Q: What does r2SCAN+rVV10 give for CsSmCdTe3 (Cmcm) (at 300 kelvin)?
A: The frequency at 50% cumulative lattice thermal conductivity for 100 nm grains is 33 1/cm and the frequency at 90% cumulative lattice thermal conductivity for 100 nm grains is 87 1/cm.